1. SrGaB2O6 (space group R-3): DFT-PBEsol density of states within about 0.2 eV of the Fermi energy 0.701 states/eV per atom
2. Lu3C2 (space group P-3m1): optB88-vdW (remark: doubtful: it includes the strain energy of another functional's geometry) formation energy from the elements -0.49 eV/atom
3. In<sub>3</sub>P<sub>2</sub>Sb (space group I4/mmm), 2 GPa: HISS calculated bandgap 0.00 eV
4. B2 PdAl, +1.6% biaxial strain parallel to (001): DFT-HSE06 (remark: doubtful: the k-mesh, or the interpolation on it, may be too coarse) atomic volume 14.4 Å3/atom
5. FeCo<sub>2</sub>Pd (space group P4/mmm), using the FeCo<sub>2</sub>Ni cell parameters: vdW-DF-cx magnetic moment per atom 1.47 Bohr magnetons per atom
6. zinc silicate-II, 5 GPa: DFT-r2SCAN calculated bandgap 3.56 eV [experiment: Zn2SiO4 (willemite, R-3) at ambient pressure: band gap = 5.4 eV]
7. Co<sub>3</sub>Ni (space group R-3m): MEAM (force field) minimum optical phonon frequency ω<sub>min</sub> at the Γ point (imaginary modes negative) 110.7 cm-1
8. RbIn<sub>2</sub>TiCl<sub>6</sub> (space group R3): DFT-PBEsol formation energy from the elements -1.36 eV/atom